Computed values

- ordered In0.5Ga0.5Se, two-dimensional (2D) nanosheet, double layer, 180° relative rotation, Se facing a hollow of the other layer: SCAN (remark: doubtful) E_vac − E_VBM 5.53 eV